We ran DFT (PBE) on Ni8As6BiSb (No. 42) (+3% [001] uniaxial strain) and found that its volume is 15.8 Å³/atom.
When indium gallium aluminum nitride (In2GaAlN4) (No. 82) is calculated with SevenNet-l3i5 (machine-learned potential), the volume is 13.4 Å³/atom.